Calculated properties

Task: estimate the RPBE//rev-vdW-DF2 result for the reaction TiF4* + Al* → TiF3* + AlF* on Al-terminated γ-TiAl(110) (remark: this method puts whole depositions too far uphill; may include the slab's own magnetism).
Answer: reaction energy (each species adsorbed separately) -0.15 eV

Q: What does RPBE//rev-vdW-DF2 give for PO_ads → O_ads + P_ads on CoAl(110), Al/Co-terminated (remark: not checked against measurements)?
A: The reaction energy (each species adsorbed separately) is -0.22 eV.

Task: estimate the HSE06-D3(BJ)//r2SCAN+rVV10 result for the reaction Cl* + H* → HCl(g) (recombinative desorption) at neighbouring atoms of two dimers in one row (Si-Cl and Ge-H) on otherwise clean Si(001)-2×1 (2.36 nm² cell) (remark: not checked against measurements; the reference surface relaxed to a lower form).
Answer: reaction energy (to the separated products) 2.24 eV

Task: estimate the RPBE//rev-vdW-DF2 result for the reaction Al(N(CH3)2)2(Cp)* → Al(N(CH3)2)(Cp)* + N(CH3)2* on Al-terminated Al3Ti(110) (remark: this method puts whole depositions too far uphill).
Answer: reaction energy (each species adsorbed separately) -0.70 eV

Q: What does optB88-vdW//rev-vdW-DF2 give for H loss from cyclo[C(CH2CH)CH(O)CHCHCHCH]* to the surface, giving cyclo[C(CHCH)CH(O)CHCHCHCH]* + H*, on Ru(10-11) (remark: not checked against measurements)?
A: The reaction energy (each species adsorbed separately) is -0.46 eV.

Q: What does rev-vdW-DF2 give for the reaction Ir(acac)* → Ir* + acac* on Si-terminated IrSi(011) (axes b < a < c) (acac: acetylacetonate) (remark: this method puts whole depositions too far uphill)?
A: The reaction energy (each species adsorbed separately) is 0.09 eV.

Task: estimate the rev-vdW-DF2 result for splitting of Mo(CH2CHCH2)(CO)* into co-products Mo(CH2CHCH2)* and CO* on the (110) face of molybdenum (remark: this method puts whole depositions too far uphill).
Answer: reaction energy (each species adsorbed separately) 0.57 eV

Task: estimate the r2SCAN+rVV10//rev-vdW-DF2 result for CH3F(ads) → CH3(ads) + F(ads) on Si-terminated RhSi(011) (MnP type, axes b < a < c) (remark: not checked against measurements).
Answer: reaction energy (each species adsorbed separately) -2.82 eV

Task: estimate the RPBE//rev-vdW-DF2 result for SiCl4(ads) → SiCl3(ads) + Cl(ads) on Si-terminated Mo5Si3(110) (remark: not checked against measurements).
Answer: reaction energy (each species adsorbed separately) -0.87 eV

Task: estimate the r2SCAN+rVV10//rev-vdW-DF2 result for the reaction Si(CH3)(OC(CH3)(CHC(CH3)(O)))* → acac* + SiCH3* on Cu(111) (acac: acetylacetonate) (remark: not checked against measurements).
Answer: reaction energy (each species adsorbed separately) 0.39 eV

Task: estimate the RPBE//rev-vdW-DF2 result for the reaction of adsorbed Mo(NH)F with adsorbed H to produce adsorbed Mo(NH) and HF on the Mo/N-terminated (001) surface of β-Mo2N (remark: this method puts whole depositions too far uphill; the program warned about an electronic state).
Answer: reaction energy (each species adsorbed separately) 2.37 eV

Q: What does r2SCAN+rVV10 give for the reaction MoOCl4 → MoOCl4* (with its Mo=O added across a bond of the surface's Si, which opens) on α-cristobalite SiO2(101) surface with 4.9 Si-H groups per nm² (1.63 nm² supercell) (remark: not checked against measurements)?
A: The reaction energy (from the separated reactants to the adsorbed products) is 0.47 eV.

Task: estimate the rev-vdW-DF2 result for the conversion of Al(N(CH3)2)2* and NiCl2* into Al(N(CH3)2)2Cl* and NiCl* on aluminum/nickel-terminated NiAl(110) (remark: this method puts whole depositions too far uphill).
Answer: reaction energy (each species adsorbed separately) -0.60 eV

Q: What does rev-vdW-DF2 on r2SCAN+rVV10 geometries give for the reaction Se-Se + HF → Se-F + H-Se of one molecule with one Se-Se bond in GeSe2 (amorphous) (lowest-lying among such bonds considered) (remark: the same calculation in r2SCAN+rVV10 missed its lab check on reaction energies; a learned potential made the glass)?
A: The reaction energy (from the free gas and the empty glass, negative if favourable) is 0.71 eV.

Task: estimate the rev-vdW-DF2 result for cyclo[CH(SiH3)CHCHCHCH]* → cyclo[CH(SiH2)CHCHCHCH]* + H* on Ru/Si-terminated CsCl-type RuSi(110) (remark: not checked against measurements).
Answer: reaction energy (each species adsorbed separately) -0.04 eV

Q: What does HSE06-D3(BJ)//r2SCAN+rVV10 give for the reaction H* + H* → H2(g) (recombinative desorption) at the two atoms of one dimer (Ge-H and Ge-H) on otherwise clean Ge(001)-2×1, strained by −3.0% in its plane (2.41 nm² cell) (remark: not checked against measurements; other bonds change too; the surface rearranged as it relaxed)?
A: The reaction energy (to the separated products) is 1.17 eV, the reaction energy (to the adsorbed products, before desorption) is 1.07 eV and the desorption energy of the gaseous product is 0.11 eV.

Q: What does rev-vdW-DF2 give for the elementary step H2O(ads) + Br(ads) → HBr(ads) + OH(ads) on the Si-terminated (110) surface of Mo3Si (remark: not checked against measurements)?
A: The reaction energy (each species adsorbed separately) is 0.70 eV.

Task: estimate the optB88-vdW//rev-vdW-DF2 result for SiF3I(ads) → SiF3(ads) + I(ads) on Si-terminated NbSi2(10-12) (remark: not checked against measurements).
Answer: reaction energy (each species adsorbed separately) -1.28 eV

Q: What does r2SCAN+rVV10 give for the reaction Si-C + NH3 → Si-NH2 + H-C of one molecule with one Si-C bond in Si46N32C26H28 model of a-SiCN:H at 21 at% H (at one 1.92 Å bond picked for a low transition state, with the attacked Si bonded to 1 H, 1 N and 2 C, and the leaving C to 1 H and 3 Si at angles of 97°, 112° and 133° to the bond) (remark: this method missed its lab check on reaction energies; the glass is a bond-switching model; this glass's gap and easiest reactions may be those of defects)?
A: The reaction energy (from the free gas and the empty glass, negative if favourable) is -0.48 eV.

Task: estimate the RPBE//rev-vdW-DF2 result for Si2H6* + Cl* → SiH3SiH2* + HCl* on Rh(111) (6.0 Cl/nm² precoverage) (surface cell area 1.01 nm²) (remark: not checked against measurements; it may split as it lands; a bond is so stretched that an adsorbate may be little more than its pieces; an adsorbed state may be short-lived).
Answer: reaction energy (each species adsorbed separately) -1.50 eV

Task: estimate the rev-vdW-DF2//r2SCAN+rVV10 result for the reaction aniline → NHPh* + H* (by N-H scission) on bare Ir(111) surface (1.02 nm² supercell) (remark: not checked against measurements).
Answer: reaction energy (from the separated reactants to the adsorbed products) -1.80 eV

Q: What does rev-vdW-DF2//r2SCAN+rVV10 give for the etch step *Co + *Cl → CoCl(g) (the Co is an adatom, and takes Cl from the terrace) on Cl-covered Co(0001) (1.2 Cl atoms per nm² on the terrace) (0.84 nm² surface cell) (remark: not checked against measurements)?
A: The reaction energy (to the adsorbed products, before desorption) is 0.25 eV.

Q: What does r2SCAN+rVV10 give for the reaction O-H* + Hf(NMe2)4 → O-Hf(NMe2)3* + HNMe2 (Hf(NMe2)4 = tetrakis(dimethylamido)hafnium) at a full inhibitor layer of acetic acid (bound by AcOH + OH* → C2H3O2* + H2O; 3.9 per nm²), less one molecule per cell, on amorphous Ta2O5 with 4.7 OH/nm² (1.27 nm² supercell) (remark: not checked against measurements; one patch of a glass that a learned potential made; the slab has a lower form)?
A: The reaction energy (from the separated reactants to the adsorbed products) is -2.46 eV.

Task: estimate the r2SCAN+rVV10 result for the reaction C-H* + Hf(NMe2)4 → C-Hf(NMe2)3* + HNMe2 (ligand exchange on a hydrogen-ended surface) on diamond(111), with one H on each top C atom (0.88 nm² surface cell) (remark: not checked against measurements).
Answer: reaction energy (from the separated reactants to the separated products) 1.23 eV and reaction energy (from the separated reactants to the separated products, at the best site found) 1.16 eV